First-principles data

Task: estimate the DFT-HSE06 result for niobium replacing hafnium in rhombohedral ordered Hf$_{1.5}$Zr$_{0.5}$C (space group #166) (1 in every 12 substituted).
Answer: average DOS within approximately ±0.4 eV of the Fermi level 0.453 states/eV per atom

Q: What does PET-OMat-S (machine-learned potential) give for tetragonal NiPt$_{2}$Fe$_{6}$Mn (space group #99)?
A: The bulk modulus K is 164 GPa.

Q: What does DFT (LDA) give for the (001) surface of Nb3Ru (space group Cmcm) (6.8 Å film)?
A: The average DOS within approximately ±0.2 eV of the Fermi level is 1.036 states/eV per atom.

Q: What does PBE0-1/3 give for Ba2AuAs (space group Fm-3m)?
A: The computed energy gap is 1.85 eV.